Simulation summary

HSE06 hybrid DFT predicts that osmium on the hafnium site in baddeleyite-type HfO$_{2}$ (charge -3, spin 1/2, about C1 symmetry, nucleus: Hf with 7 O at 2.06 to 2.32 Å and 1 Os at 2.62 Å, 2.62 Å from the atom with the most spin) (remark: hardly checked against measurements for such a metal; this charge is never the stable one; the isotropic part lacks core polarization) has a principal ¹⁷⁷Hf hyperfine value (smallest in size) of -10.0 MHz, a principal ¹⁷⁷Hf hyperfine value (middle in size) of -10.5 MHz and a principal ¹⁷⁷Hf hyperfine value (largest in size) of -12.7 MHz.